DFT results

HSE gives Li5AgSb2O8 in P-4 (remark: doubtful: the cell and its end members may not have kept one structure) an energy of mixing from Ag3SbO4 and Li3SbO4 in the P-43n structure of 13.48 meV/atom.